Calculated properties

| Formula | Case | Functional | Remark | Result |
|---|---|---|---|---|
| amorphous SiO2 slab bearing 4.1 OH per square nanometer of surface | band of the twist of SiH2 bonded to I and O (one mode per cell) at the reacting site after the step O-H* + SiH2I2 → O-SiH2I* + HI, 1.5 nm² cell | rev-vdW-DF2 | such values missed their lab check in r2SCAN+rVV10; one small patch, and a learned potential made the glass; the product may have lower forms | harmonic frequency 712 1/cm |
| non-crystalline InGaZnO4 | O atom (bonded to 2 In, 1 Ga and 1 Zn at 1.93 to 2.22 Å), defect-free, quenched sample 8 | r2SCAN with semicore states | such values missed their lab check; a learned potential made the glass | C_Q(¹⁷O) -2.93 MHz |
| clean W(100) | one impact of a neutral 15 eV He atom, incident along the normal, on a line that passes 0.81 Å from W at the top and 1.67 Å from W 1.5 Å below the top, slab at 0 K | r2SCAN molecular dynamics | one trajectory, not a mean | maximum depth reached by the incident He (zero at the highest slab atom, positive into the slab) -0.54 angstrom; closest approach d_min of the incident particle to any W atom 1.21 angstrom; highest single-atom tungsten recoil energy in the target 0.44 eV |
| H-free amorphous silicon oxycarbide with 9 at.% C (Si42C10O64 model) | one Cl2 molecule, at one cell's bottleneck, in a ring of 7 Si and 7 O atoms, centred 2.24 Å from the nearest atom of the undisturbed glass, closest contact Cl to O 2.63 Å | transition-state theory on r2SCAN+rVV10 | not checked against measurements; the glass is a bond-switching model; for the intact gas, which may also react with the glass; uncertain by an order of magnitude or more; a real film may be far more permeable | log₁₀[P/(mol m⁻¹ s⁻¹ Pa⁻¹)] (that cell, dilute gas, 200 °C) -36.6; log₁₀[P/(mol m⁻¹ s⁻¹ Pa⁻¹)] (that cell, dilute gas, 400 °C) -30.6; log₁₀[P/(mol m⁻¹ s⁻¹ Pa⁻¹)] (that cell, dilute gas, 900 °C) -24.4 |
| clean Ru(0001) | (1,3-cyclohexadiene)(p-cymene)ruthenium adsorbed on a full inhibitor layer of acetic acid (bound by AcOH → C2H3O2* + ½ H2; 7.6 per nm²), less one molecule per cell,, 1.57 nm² cell | transition-state theory on optB88-vdW//r2SCAN+rVV10 | not checked against measurements; with estimated vibrations | log10 of the rate coefficient for molecular desorption in s⁻¹ at 150 °C 11.5; log10 of the rate coefficient for molecular desorption in s⁻¹ at 250 °C 13.0 |
| CsCl-type RuAl (-6 6 5)/(1 -1 -3) asymmetric tilt GB (θ = 34.3° about [110]) | - | r2SCAN + Landauer transport | this method missed its lab check on pure metals' clean boundaries | specific resistance 1.44 fΩ m²; ⟨R⟩ for electrons impinging from the (-6 6 5) grain 66.8 %; ⟨R⟩ for electrons impinging from the (1 -1 -3) grain 65.5 %; Landauer–Büttiker conductance per unit area 0.4604 ×10¹⁵ S/m² |
| otherwise H-covered Ge(001)-2×1 | reaction SiH2Cl* → SiH* + HCl(g) (elimination from an adsorbed fragment; the group's Cl leaves with one of its own H atoms) at the two atoms of one dimer (Ge-SiH2Cl and Ge-H), 2.56 nm² cell | transition-state theory on r2SCAN+rVV10 | not checked against measurements | log10 of the rate constant in s⁻¹ from the start of the path at 300 °C -10.9; log10 of the rate constant in s⁻¹ from the start of the path at 400 °C -7.2; log10 of the rate constant in s⁻¹ from the start of the path at 500 °C -4.5 |
| beta-Si3N4 | N-site O next to Si-site Mg (O(N)–Mg(Si)), charge +1, spin 1, on the N site with 3 Si at a mean 1.74 Å, about C1 symmetry, nucleus: N with 3 Si at 1.74 to 1.77 Å, 2.84 Å from the atom with the most spin | DD-PBE0 on HSE06 geometries | - | a_iso(¹⁴N) 3.42 MHz; nitrogen-14 anisotropic hyperfine parameter (A∥ − a)/2 2.76 MHz; quadrupolar coupling constant C_Q for nitrogen-14 -1.37 MHz; Voronoi spin population of the atom 0.096 electrons |
| solid Sr(C9H10BN6)2 (C9H10BN6 has SMILES c1cnn([BH-](n2cccn2)n2cccn2)c1) | molecular crystal, space group P21/c, 4 formula units per primitive cell | r2SCAN-D4//rev-vdW-DF2 | the same calculation in rev-vdW-DF2 missed its lab check on differences between like compounds | energy of sublimation in the static-lattice approximation 155.9 kJ/mol; ΔH_sub(298 K) estimated as ΔE_static − 2RT 150.9 kJ/mol; D4 dispersion contribution to the static sublimation energy 101.4 kJ/mol |
| Si(110), with one H on each top Si atom | etch step (*Si)(*SiH)2SiH + NH3(g) → (*SiH)2SiH(NH2) + *SiH (NH3 breaking the Si-Si back bond), 1.25 nm² cell | r2SCAN+rVV10 | - | interatomic distance between the newly bonded Si and N atoms in the product 1.72 angstrom; interatomic distance between the newly bonded Si and H atoms in the product 1.49 angstrom |
| one Ir atom on free-standing monolayer 1H-WS2 with a vacancy of one W and three of its S neighbours (cut from the upper face) | where it lands from above, in a periodic sheet of 77 atoms | HSE06+rVV10 on r2SCAN+rVV10 geometries | - | HOMO level, with the atom-side vacuum level as zero -5.84 eV; E_LUMO − E_vac (atom side) -5.17 eV |
| the reaction Si2H6* + I* → SiH3SiH2* + HI* on Cu(111) | - | harmonic transition-state theory on RPBE//rev-vdW-DF2 | an adsorbate has partly split; close to its periodic image, so may depend on the cell's size; only an estimate, as no saddle converged | log10 of the forward rate coefficient in s⁻¹ per surface site at 200 °C, for unit coverages of the reactants -2.3; log10 of the forward rate coefficient in s⁻¹ per surface site at 300 °C, for unit coverages of the reactants 0.4; log10 of the forward rate coefficient in s⁻¹ per surface site at 400 °C, for unit coverages of the reactants 2.3 |